{"formula": "CeB2C2", "sg": "I4/mcm, No. 140", "xc": "r2SCAN", "calculated band gap [eV]": 0.00}
{"formula": "Ca2PdI2", "sg": "P-3m1, No. 164", "xc": "HSE06", "calculated band gap [eV]": 1.02}
{"formula": "PbPtO3", "sg": "P63, No. 173", "xc": "HSE06", "calculated band gap [eV]": 2.77}
{"formula": "Mn6ZnGaC2", "sg": "Fm-3m, No. 225", "xc": "r2SCAN", "calculated band gap [eV]": 0.00}